DFT results

| compound | system | functional | remark | result |
|---|---|---|---|---|
| amorphous HfO₂ with an initial OH coverage of 6.7 nm⁻², after substitution of 1.7 OH/nm² by F | reaction OH(surface) + HF(g) → F(surface) + H2O(g), surface unit cell of 1.20 nm² | (RPA+rSE)@PBEsol//r2SCAN+rVV10 | not checked against measurements; one patch of a glass that a learned potential made; rSE may overbind here | mean reaction energy (from zero up to this coverage) -0.65 eV |
| elementary step CH₂NH* → CHNH* + H* at the N/Ti-terminated (100) surface of TiN | - | rev-vdW-DF2 | not checked against measurements | reaction energy (each species adsorbed separately) 0.72 eV |